Computed values

[LAK on r²SCAN geometries] amorphous InZnO_x (In/Zn = 1/5), O atom (bonded to 1 In and 3 Zn at 1.98 to 2.13 Å) (the higher in coupling of 2 such), quenched sample no. 6, free of defects (remark: such values missed their lab check; a learned potential made the glass): quadrupole coupling C_Q of ¹⁷O = 3.06 MHz
[DFT (r2SCAN)] a-In–Ga–Zn–O with cation ratio In:Ga:Zn = 10:1:1, O atom (bonded to 3 In and 1 Ga; 3.84 Å from the defect) at an O vacancy (charge 0; the missing O was bonded to 2 Ga and 1 Zn; nearest metals Ga at 1.5 Å, Ga at 1.7 Å, Zn at 2.1 Å, Ga at 3.2 Å and In at 3.5 Å) (remark: such values missed their lab check; a learned potential made the glass; it may ionize in a larger cell; the sign means little, as η is near 1): quadrupole coupling C_Q of ¹⁷O = -2.39 MHz, field-gradient asymmetry η = 0.92
[LAK on r²SCAN geometries] a-In–Ga–Zn–O with cation ratio In:Ga:Zn = 3:2:1, O atom (bonded to 3 In and 1 Zn; 3.20 Å from the defect) at an O vacancy holding one H (charge +1; as H on metal; the missing O was bonded to 1 In, 1 Ga and 2 Zn; nearest metals In at 2.0 Å, Zn at 2.1 Å, Zn at 2.3 Å, Ga at 2.5 Å and In at 3.6 Å) (remark: such values missed their lab check; a learned potential made the glass; includes a lasting rearrangement of the glass; the sign means little, as η is near 1): quadrupole coupling C_Q of ¹⁷O = -2.25 MHz
[DFT (r2SCAN)] amorphous Ga-Zn oxide (Ga:Zn = 1:2), O atom (bonded to 4 Zn; 3.38 Å from the defect) at an O vacancy (charge +2; the missing O was bonded to 4 Zn; nearest metals Zn at 2.4 Å, Zn at 2.5 Å, Zn at 2.7 Å, Zn at 2.8 Å and Zn at 3.2 Å) (remark: such values missed their lab check; a learned potential made the glass): quadrupole coupling C_Q of ¹⁷O = -2.59 MHz, field-gradient asymmetry η = 0.45